Computed values

r²SCAN+rVV10 predicts that Na3Tm2SbTe6 in C2/m has a valence-band separation E_v1 − E_v2 of 0.18 eV.